compound	system	functional	remark	atoms-in-molecules (AIM) charge on Mo in the ground state [e]	atoms-in-molecules (AIM) charge on Mo with the core vacancy present and its charge counted [e]
adsorbate-free Mo(110)	surface Mo atom (bonded to H and 10 Mo, and to O of the adsorbate; 0.1 Å above the adsorbate-free surface's top heavy atom) beside reacted MeOH (split into CH3O (on Mo) and H (on Mo)), adsorbate coverage of 0.89 per nm²	r²SCAN on r²SCAN+rVV10 geometries	other products may be lower	0.34	-0.10